ScAsO3 [R3m, #160] by r2SCAN meta-GGA -> electron band mass 1.15 m₀
MgZn5S5Se [Cm, #8] by MVS -> electron band mass 0.23 m₀
BaSrMgSb2 [Cmc2_1, #36] by rev-vdW-DF2 -> electron band mass 0.29 m₀
ZnHfO3 [R-3, #148] by r2SCAN meta-GGA -> electron band mass 0.41 m₀
B4NP3 [P3m1, #156] by r2SCAN meta-GGA -> electron band mass 0.28 m₀
Be3MgS2Se2 [R3m, #160] by LAK -> electron band mass 0.41 m₀
Al4Si3GeP4 [Cm, #8] by HSE06 hybrid DFT -> electron band mass 0.31 m₀
SrAl2Ga2S7 [P-1, #2] by r²SCAN+rVV10 (remark: doubtful) -> electron band mass 1.27 m₀
Ag2AlGaSe2Te2 [C2, #5] by r²SCAN+D3(BJ)-ATM -> electron band mass 0.13 m₀
silver orthothiophosphate [P-43m, #215] by r2SCAN meta-GGA -> electron band mass 0.36 m₀
Cd2HgZnTe4 [Pm] by HISS -> electron band mass 0.10 m₀
In4GeO8 [C2/m, #12] by DFT-LDA -> electron band mass 0.21 m₀
YSc2InN4 [I-4m2] by EV93 -> electron band mass 0.34 m₀
Cs4Sr4AsPBi2 [I4mm, #107] by r2SCAN meta-GGA -> electron band mass 0.22 m₀
Cs2SrSe2O8 [R-3m, #166] by r2SCAN meta-GGA -> electron band mass 0.51 m₀
BaSrH3Br [C2/m, #12] by r²SCAN+D3(BJ) (remark: doubtful) -> electron band mass 0.53 m₀
ZnSc2SeS3 [Cm, #8] by DFT (PBEsol) (remark: doubtful: two programs disagree under PBEsol) -> electron band mass 1.39 m₀
RbAlTe2 [C2/c, #15] by DFT (PBEsol) -> electron band mass 0.76 m₀
Ca3SSe2 [P-3m1, #164] by optPBE-vdW -> electron band mass 0.42 m₀
LiScSe2 [P-3m1, #164] by WC -> electron band mass 0.61 m₀
K2Li2HfSe4 [C2/m, #12] by SOGGA (remark: doubtful) -> electron band mass 0.38 m₀
LiYTe2 [R3m, #160] by HSE06+D3(BJ) (remark: doubtful) -> electron band mass 2.42 m₀
CsKPH [P3m1, #156] by r2SCAN meta-GGA -> electron band mass 0.37 m₀
Cs2MgI3Cl [Immm, #71] by DFT (PBEsol) -> electron band mass 0.41 m₀
RaInO6I [P312, #149] by DFT (PBEsol) -> electron band mass 0.45 m₀
bismuth orthoniobate [C2/c, #15] by DFT (PBEsol) -> electron band mass 1.12 m₀
ZnCdGeSe4 [I-4, #82] by r2SCAN meta-GGA -> electron band mass 0.20 m₀
PtAs2 [C2/c] by DFT-LDA -> electron band mass 0.11 m₀
cubic perovskite CsHgF3 by r2SCAN meta-GGA -> electron band mass 0.35 m₀
Ca8N2P2TeSe [Amm2, #38] by r2SCAN meta-GGA -> electron band mass 0.37 m₀
ordered Mg0.25Hg0.75S [I-42m, #121] by DFT (PBEsol) -> electron band mass 0.06 m₀
Cs2CdZn2O4 [C2/m] by DFT-LDA -> electron band mass 0.32 m₀